formula  symmetry  case  method  remark  surface formation energy [J m⁻²]
Sr₂Rh  I4/m  (100) slab  r2SCAN meta-GGA  -  0.30
Mg5V6O10F2  P4/mmm  (101) surface  r2SCAN+U  may be polar  1.44